Computed values

Within GW (G0W0 from LDA), fluorite-type SrCl2 [Fm-3m] is found to have a calculated band gap of 7.7 eV. Experiment gives SrCl2 (Fm-3m) a band gap of 7.5 eV.